First-principles data

At the r²SCAN level, Sc replacing In (Sc_In) in bixbyite diindium trioxide [Ia-3] (C2 site of the In sublattice, no net charge) shows an on-site force constant of Sc along the softest direction of 13.2 eV/Å², an intermediate principal value of the onsite force-constant tensor Φii of the scandium atom of 15.3 eV/Å² and a largest eigenvalue of the on-site force-constant matrix of Sc of 16.0 eV/Å².

At the GGA-PBEsol level, Sc replacing Sn (Sc_Sn) in rutile tin(IV) oxide [P42/mnm] (charge state -1) shows an on-site force constant of Sc along the softest direction of 11.2 eV/Å², an intermediate principal value of the onsite force-constant tensor Φii of the scandium atom of 14.5 eV/Å² and a largest eigenvalue of the on-site force-constant matrix of Sc of 19.2 eV/Å².

At the HSE level, Sc replacing Zn (Sc_Zn) in IGZO [R3m] (ordered approximant, net defect charge +1 e) shows an on-site force constant of Sc along the softest direction of 18.7 eV/Å², an intermediate principal value of the onsite force-constant tensor Φii of the scandium atom of 20.9 eV/Å² and a largest eigenvalue of the on-site force-constant matrix of Sc of 20.9 eV/Å².

According to r²SCAN, Sc replacing C (Sc_C) in 3C-carborundum [F-43m] (relaxed off-site Sc, interstitial–vacancy-like configuration, defect charge +1) has an on-site force constant of Sc along the softest direction of 23.8 eV/Å², an intermediate principal value of the onsite force-constant tensor Φii of the scandium atom of 31.8 eV/Å² and a largest eigenvalue of the on-site force-constant matrix of Sc of 31.8 eV/Å².

At the HSE level, Sc replacing Ga (Sc_Ga) in monoclinic gallium sesquioxide (oct. Ga site, charge state 0) shows an on-site force constant of Sc along the softest direction of 14.7 eV/Å², an intermediate principal value of the onsite force-constant tensor Φii of the scandium atom of 19.7 eV/Å² and a largest eigenvalue of the on-site force-constant matrix of Sc of 21.4 eV/Å².

According to GGA-PBEsol, Sc on Al's site in wurtzite AlN [P63mc] (neutral) has an on-site force constant of Sc along the softest direction of 18.3 eV/Å², an intermediate principal value of the onsite force-constant tensor Φii of the scandium atom of 23.4 eV/Å² and a largest eigenvalue of the on-site force-constant matrix of Sc of 23.4 eV/Å².